bare Al(111), surface Al atom (bonded to 9 Al, and to C of the adsorbate; 0.3 Å above the adsorbate-free surface's top heavy atom) beside intact adsorbed hexafluorobutadiene, coverage 0.91 per nm²
functional: r2SCAN ΔSCF on r2SCAN+rVV10 geometries
remark: its lab check passed, but had no case like this; at best metastable, as a reacted form is lower
BE(Al 2p3/2) relative to the Fermi edge with single-line experimental calibration: 72.54 eV
Al 2p3/2 relative binding energy (substrate line set to zero): -0.11 eV
initial-state part of BE(Al 2p3/2) − BE(substrate Al 2p3/2): -0.18 eV
final-state contribution to the Al 2p3/2 core-level shift relative to the substrate peak: 0.07 eV

bare alpha-Al2O3 (0001), surface Al atom (bonded to 3 O, and to C of the adsorbate; 0.5 Å above the adsorbate-free surface's top heavy atom) beside intact adsorbed C2H2, adsorption density 0.73 nm⁻²
functional: PBEsol ΔSCF on r2SCAN+rVV10 geometries
remark: its calibration, in a metal, may not carry over
E_B(Al 2p3/2) (adsorbate-free surface E_vac = 0, calibrated to one experimental line): 78.05 eV

clean AlN(10-10) slab, surface Al atom (bonded to 3 N, and to O of the adsorbate; level with the adsorbate-free surface's top heavy atom; Al-N 1.78 to 1.91 Å, Al-adsorbate O 1.82 Å) beside intact adsorbed Mo(CO)6, adsorption density 1.08 nm⁻²
functional: PBEsol ΔSCF on r2SCAN+rVV10 geometries
remark: its lab check passed, but had no case like this; its calibration, in a metal, may not carry over; a bond of the surface opens
E_B(Al 2p3/2) (adsorbate-free surface E_vac = 0, calibrated to one experimental line): 77.54 eV